Computed values

According to r2SCAN+rVV10, a rutile TiO2/SnO2 (001) superlattice (2/2 cation-layer stacking, stress-free) (remark: not checked against measurements) has an E_form from 0.5 rutile-type TiO2 + 0.5 rutile-type SnO2 of 108.7 meV per formula unit.